DFT results

At the r²SCAN+rVV10 and r²SCAN level, MgAl2Te2Se2 (space group C2) shows a largest longitudinal e of 0.18 C/m², a largest longitudinal d of 3.3 pC/N, a largest shear d of 7.5 pC/N, a size of hydrostatic d of 0.2 pC/N, a largest longitudinal g of 46.0 mV m/N and a largest thickness coupling k2 of 0.6 %. According to DFT-r2SCAN, Zn2MoO4(SeO3) (space group P21) has a largest longitudinal e of 0.39 C/m², a largest longitudinal d of 10.2 pC/N, a largest shear d of 11.6 pC/N, a size of hydrostatic d of 6.1 pC/N, a largest longitudinal g of 125 mV m/N and a largest thickness coupling k2 of 3.5 %. According to r²SCAN+U and HSE06, LaNiTeO6 (space group C2) has a largest longitudinal e of 0.61 C/m², a largest longitudinal d of 7.5 pC/N, a largest shear d of 17.0 pC/N, a size of hydrostatic d of 1.8 pC/N, a largest longitudinal g of 46.3 mV m/N and a largest thickness coupling k2 of 1.0 %. At the r²SCAN+rVV10 and r²SCAN level, YAsS3 (space group Ama2) shows a largest longitudinal e of 0.13 C/m², a largest longitudinal d of 3.9 pC/N, a largest shear d of 10.1 pC/N, a size of hydrostatic d of 3.2 pC/N, a largest longitudinal g of 48.1 mV m/N and a largest thickness coupling k2 of 1.0 %. According to r²SCAN+rVV10 and r²SCAN, Sr4BiAsO (space group I4mm) has a largest longitudinal e of 0.59 C/m², a largest longitudinal d of 9.3 pC/N, a largest shear d of 9.2 pC/N, a size of hydrostatic d of 4.4 pC/N, a largest longitudinal g of 72.1 mV m/N and a largest thickness coupling k2 of 3.6 %. At the DFT-r2SCAN level, TlP5 (space group Pmc2_1) shows a largest longitudinal e of 0.28 C/m², a largest longitudinal d of 7.2 pC/N, a largest shear d of 13.4 pC/N, a size of hydrostatic d of 0.2 pC/N, a largest longitudinal g of 55.6 mV m/N and a largest shear thickness coupling k2 of 1.7 %. At the r²SCAN+rVV10 and r²SCAN level, HgSnS (space group P3m1) shows a largest longitudinal e of 0.63 C/m², a largest longitudinal d of 62.5 pC/N, a size of hydrostatic d of 25.5 pC/N, a largest longitudinal g of 458 mV m/N, a largest thickness coupling k2 of 18.1 % and a largest shear thickness coupling k2 of 20.1 %. At the r²SCAN+U and HSE06 level, CrZrTaO6 (space group P42nm) shows a largest longitudinal e of 0.46 C/m², a largest longitudinal d of 1.5 pC/N, a largest shear d of 3.1 pC/N, a size of hydrostatic d of 1.7 pC/N, a largest longitudinal g of 6.4 mV m/N and a largest thickness coupling k2 of 0.3 %. According to r²SCAN+rVV10 and r²SCAN, KPrSiSe4 (space group P2_1) has a largest longitudinal e of 0.54 C/m², a largest longitudinal d of 10.8 pC/N, a largest shear d of 12.8 pC/N, a size of hydrostatic d of 6.1 pC/N, a largest longitudinal g of 98.9 mV m/N and a largest thickness coupling k2 of 5.0 %. According to r²SCAN+U and HSE06, CuCoP2O7 (space group P1) has a largest longitudinal e of 1.09 C/m², a largest thickness coupling k2 of 6.2 % and a largest clamped film e31f of 2.57 C/m². At the r²SCAN+rVV10 and r²SCAN level, Ba2InGaS5 (space group Cmc2_1) shows a largest longitudinal e of 0.23 C/m², a size of hydrostatic d of 1.2 pC/N, a largest longitudinal g of 164 mV m/N, a largest thickness coupling k2 of 0.6 %, a largest clamped film e31f of 0.59 C/m² and a largest harvesting figure of 3.0 GPa. According to DFT-r2SCAN, ZnGa2S4 (space group P-42m) has a largest longitudinal e of 0.15 C/m², a largest longitudinal d of 1.6 pC/N, a largest shear d of 3.0 pC/N, a size of hydrostatic d of 0.0 pC/N, a largest longitudinal g of 20.1 mV m/N and a largest thickness coupling k2 of 0.2 %. At the r²SCAN+rVV10 and r²SCAN level, ordered Ga0.8Al0.2Sb (space group R3m) shows a largest longitudinal e of 0.22 C/m², a largest longitudinal d of 2.6 pC/N, a largest shear d of 4.5 pC/N, a size of hydrostatic d of 0.0 pC/N, a largest longitudinal g of 18.9 mV m/N and a largest thickness coupling k2 of 0.3 %. At the DFT-r2SCAN level, triclinic hilgardite (Ca2B5O9Cl·H2O) (space group P1) shows a largest longitudinal e of 0.86 C/m², a largest longitudinal d of 7.8 pC/N, a largest shear d of 11.1 pC/N, a size of hydrostatic d of 4.1 pC/N, a largest longitudinal g of 113 mV m/N and a largest thickness coupling k2 of 7.6 %. At the DFT-r2SCAN level, Ga2SiSe (space group I-42d) shows a largest longitudinal e of 0.46 C/m², a largest longitudinal d of 4.8 pC/N, a largest shear d of 8.5 pC/N, a size of hydrostatic d of 0.0 pC/N, a largest longitudinal g of 37.0 mV m/N and a largest thickness coupling k2 of 1.3 %. At the DFT-r2SCAN level, wurtz-stannite Cu2MgSiSe4 shows a largest longitudinal e of 0.23 C/m², a largest longitudinal d of 3.0 pC/N, a largest shear d of 4.1 pC/N, a size of hydrostatic d of 0.2 pC/N, a largest longitudinal g of 35.7 mV m/N and a largest thickness coupling k2 of 0.5 %.